Simulation summary

[LAK on r2SCAN geometries] InGaZnO4 (amorphous, low density, 5.53 g/cm³), O atom (bonded to 1 In, 1 Ga and 1 Zn at 1.84 to 2.04 Å), defect-free, quenched sample 8 (remark: such values missed their lab check; a learned potential made the glass): C_Q (e²qQ/h) of ¹⁷O = 5.22 MHz